aluminium trichloride (AlCl3), two-dimensional structure, under an in-plane biaxial strain of +2% by HSE06@PBE => calculated smallest direct gap 7.105 eV